Computed values

[a mean-field microkinetic model on rev-vdW-DF2 (worse than guessing on published processes)] thermal ALD cycle WF₆ / purge / H₂ / purge for W on W(110), doses: 10 Pa for 2 s then 100 Pa for 10 s, with 5 s purges (remark: this model missed its lab check; no growth of W; that may be false, as this functional puts deposition too far uphill): net W growth per cycle at 100 °C = 0.00 atoms/nm², net W growth per cycle at 200 °C = 0.039 atoms/nm²